DFT results

According to r²SCAN+U, ZnCoP2O7 (No. 14) (calculated at 300 K) has a κ_L along a of 3.5 W/m·K, a phonon thermal conductivity along b of 2.8 W/m·K and a κ_lat (c axis) of 3.5 W/m·K. According to r²SCAN+rVV10, Sr2Ca2SbAsO (No. 107) (calculated at 600 K) has an ω at 50% κ_ph accumulation (100 nm grains) of 63 cm^-1 and an ω at 90% κ_ph accumulation (100 nm grains) of 241 cm^-1.